Computed values

| formula | symmetry | system | method | result |
|---|---|---|---|---|
| NbPdCu₄ | F4̄3m | neutral Cu_Pd, supercell size: 24 atoms, reference: pure elements | PBEsol | formation energy 1.20 eV |
| Zr2FePd9 | P4/mmm | neutral C interstitial, 24-atom cell | PBEsol | spin polarization near the Fermi level -54.80 %; net spin magnetic moment per cell 7.065 μ_B |